| Crystal | Symmetry | Case | Method | Computed band gap [eV] |
|---|---|---|---|---|
| B2Sc3N4P | I-4m2 | - | GW (G0W0@HSE06) | 1.47 |
| TaNbNiAl5 | Pmm2 | - | r²SCAN | 0.00 |
| trigonal Ru-Ag-Co compound RuAg3Co2 | P3m1, #156 | at the lattice parameters of RuNi3Co2 | PBEsol | 0.00 |
| Nb2Co4AlGa | P4/mmm | P4/mmm order with 33% unlike pairs | PBEsol | 0.00 |
| tetragonal yttrium nickel zinc germanide (Y2Ni3ZnGe4) | P-4m2, #115 | P = 12 GPa | N12 | 0.00 |
| rhombohedral MgCdSeTe | R3m, #160 | biaxially strained by +2% in the (10-10) plane, cell otherwise fixed | HSE06 | 1.63 |
| Li3Ge | Fm-3m | - | HSE06 | 0.00 |
| tetragonal lithium chromium oxide (Li3CrO8) | I-42m, #121 | - | HSE06 | 3.24 |